First-principles data

r²SCAN+rVV10 run on (101)-oriented Be5Te3Se2 surface (I-4m2) finished: surface energy = 0.69 J/m^2
DFT-r2SCAN run on (0001)-oriented Ti13Co8Al9 surface (R3m) finished: surface energy = 2.24 J/m^2
r²SCAN+rVV10 run on SmCo4Sn6 (I-42m), (310) surface finished: surface energy = 1.25 J/m^2
DFT-r2SCAN run on α-MoB2 (P6/mmm), (11-22) surface finished: surface energy = 1.08 J/m^2